PET-OMat-S (machine-learned potential) predicts that Ag$_{4}$NaBr$_{5}$ [I4/mmm, tetragonal] has a shear modulus (Hill average) of 9.70 GPa, a Young's modulus (Hill average) of 26.53 GPa, an elastic constant C11 of 45.32 GPa, an elastic constant C12 of 26.82 GPa, an elastic constant C13 of 27.02 GPa and an elastic constant C33 of 49.90 GPa.

HSE06 hybrid DFT predicts that BiScO$_{3}$ [Cc, monoclinic] (biaxially strained by -1.5% in the (001) plane) has a calculated smallest direct gap of 4.105 eV, an energy relative to the unstrained cell of 3.259 meV/atom and a mean in-plane stress, positive in tension of -2.550 GPa.

HSE06 hybrid DFT predicts that BaSn2O3 [C2/c] (+1.5% shear strain between [001] and [010]) has a calculated band gap of 1.71 eV.

PBEsol on HSE06 bands+SOC predicts that BeLiP [R$\bar{3}$m, rhombohedral] (remark: doubtful) has an electron mobility at 300 K (mean over directions) of 392.9 cm²/(V s), an electron mobility at 300 K (in the basal plane) of 413.2 cm²/(V s), an electron mobility at 300 K (along c) of 352.3 cm²/(V s), a hole mobility at 300 K (mean over directions) of 175.5 cm²/(V s), a hole mobility at 300 K (in the basal plane) of 239.9 cm²/(V s) and a hole mobility at 300 K (along c) of 46.66 cm²/(V s).

DFT (PBEsol) predicts that Li$_{5}$NCl$_{2}$ [Immm, orthorhombic] (at the lattice parameters of Li$_{5}$NBr$_{2}$) has a mean distance to the nearest neighbour of 2.112 Å and a mean distance from the Cl site to its 6 nearest neighbours of 2.638 Å.

PET-MAD-S 1.6+D3(BJ) (machine-learned potential) gives Mg2CdTe3 [Cmc21] (remark: without LO-TO splitting) a highest zone-center phonon frequency of 274 cm-1.

DFT (PBEsol) predicts that CrMo$_{2}$VO$_{6}$ [R3, rhombohedral] (remark: without LO-TO splitting) has a highest zone-center phonon frequency of 692 cm-1.

r2SCAN+D4 gives Ga$_{5}$N$_{3}$As$_{2}$ [R3m, rhombohedral] a calculated band gap of 0.00 eV.

HSE06 hybrid DFT gives Al$_{2}$AsBi [I$\bar{4}$2d, tetragonal] (remark: doubtful: it includes the strain energy of another functional's geometry) a formation energy of -0.30 eV/atom.

WC predicts that LaMgZn2 [Amm2] has a formation energy of -0.17 eV/atom.

PET-MAD-S 1.6 (machine-learned potential) gives GeSi$_{5}$C$_{5}$Sn [P3m1, trigonal] (biaxially strained by +1.6% in the (0001) plane) a volume of 13.0 Å³/atom.

rev-vdW-DF2+SOC gives RuLaBa$_{2}$O$_{6}$ [R$\bar{3}$, rhombohedral] (remark: not the ground state) a net magnetic moment of 0.30 μB/atom.

DFT (PBEsol) gives In$_{3}$Ir$_{3}$ZrHf$_{2}$Mg$_{3}$ [Imm2, orthorhombic] (remark: doubtful) a hole mass (harmonic mean over directions) of 0.559 m_e.

HSE06 hybrid DFT gives WScBaNaO$_{6}$ [F$\bar{4}$3m, cubic] a calculated band gap of 3.75 eV.

PET-OMAD-S+D3(BJ) (machine-learned potential) gives InRb$_{2}$KCl$_{6}$ [R$\bar{3}$, rhombohedral] an elastic constant C11 of 34.47 GPa, an elastic constant C12 of 21.59 GPa, an elastic constant C13 of 13.44 GPa, an elastic constant C33 of 20.69 GPa and an elastic constant C44 of -0.75 GPa.

r2SCAN+D3(BJ) gives ScSbSe$_{3}$ [P2$_{1}$/m, monoclinic] (uniaxial strain ∥ [100]: +2%) an energy relative to the unstrained cell of 2.298 meV/atom and a uniaxial stress, positive in tension of 1.391 GPa.